Simulation summary

| crystal | symmetry | case | functional | V/N [Å³ per atom] |
|---|---|---|---|---|
| Ga₄Ta₄Sc₃Hf | I4mm | -3% uniaxial strain along [100] | r2SCAN+D3(BJ)-ATM | 18.6 |
| ordered Cd₀.₂Mg₀.₈O | I-4m2 | - | DFT (PBEsol) | 12.7 |